Calculated properties

Formula & Symmetry & Method & Plasma frequency [eV] & Rms Fermi velocity [×10⁵ m/s] & Resistivity times mean free path [×10⁻¹⁶ Ω m²] & Lowest plasma frequency [eV] & Highest plasma frequency [eV] & Resistivity times mean free path along best axis [×10⁻¹⁶ Ω m²] \\
\hline
Y5SnS4 & I4/m & DFT (r2SCAN) & 4.38 & 6.96 & 18.7 & 4.17 & 4.78 & 15.5 \\